Calculated properties

| formula | case | functional | remark | result |
|---|---|---|---|---|
| α-cristobalite SiO₂(101) surface with 4.9 single silanols/nm² | etch step (*O)ZrF3 + HCl(g) → *OH + ZrClF3(g) (HCl breaking the last Zr-O back bond; once the site has reacted with 2 HF; Zr in place of the reacting Si atom; the site also has a dative bond to *OH), 1.63 nm² supercell | RPBE//r²SCAN+rVV10 | r2SCAN+rVV10 missed its lab check on barriers | activation barrier (from the adsorbed state) 0.60 eV; transition-state energy (relative to the separated reactants) 0.85 eV; reverse barrier (from the adsorbed products) 0.63 eV; overall barrier (largest rise from any state to a later one, desorption included) 0.85 eV |
| H/Si₀.₅Ge₀.₅(100)-(2×1) at a coverage of one H on each dimer atom | etch step (*Ge)(*Si)GeF2 + HF(g) + H2O(g) → (*Ge)GeF3 + *SiH + H2O(g) (HF breaking the Ge-Si back bond, with H2O as the proton's relay; once the site has reacted with 1 HF), at the Ge initially bonded to F at 1.75 and 1.77 Å, Si at 2.39 Å and Ge at 2.43 Å, breaking its 2.39 Å bond, 1.22 nm² cell | r²SCAN+rVV10 | this method missed its lab check on barriers; a lower path may exist; one random arrangement of the alloy | activation barrier (from the adsorbed state) 1.85 eV; transition-state energy (relative to the separated reactants) 0.79 eV; reverse barrier (from the adsorbed products) 1.35 eV |
| Si(111):H (1 H per top Si) | etch step I2(g) → I (on a further Si) + I (on a further Si), with the surface's Si-Si parted, and Si-H formed (the first reaction of I2 near the Si-Si back bond of (*Si)3SiI), 1.15 nm² supercell | HSE06-D3(BJ)//r²SCAN+rVV10 | r2SCAN+rVV10 missed its lab check on barriers; another bond may react more easily | activation barrier (from the adsorbed state) 1.12 eV; transition-state energy (relative to the separated reactants) 0.63 eV; reverse barrier 0.51 eV; overall barrier (largest rise from any state to a later one) 1.12 eV |
| slab of Ge(100)-(2×1) with one OH and one H bonded to every dimer, OH lining one side of the row and H the other | etch step (*Ge)2(*GeH)Ge(OH) + HF(g) + H2O(g) → (*Ge)(*GeH)GeF(OH) + *GeH + H2O(g) (HF breaking the Ge-Ge back bond, with H2O as the proton's relay), at the Ge initially bonded to O at 1.80 Å and to Ge at 2.44, 2.45 and 2.52 Å, breaking its 2.44 Å bond, 1.28 nm² cell | r²SCAN+rVV10 | this method missed its lab check on barriers; a higher saddle may lie on the way | activation barrier (from the adsorbed state) 2.08 eV; transition-state energy (relative to the separated reactants) 0.46 eV; reverse barrier (from the adsorbed products) 1.20 eV |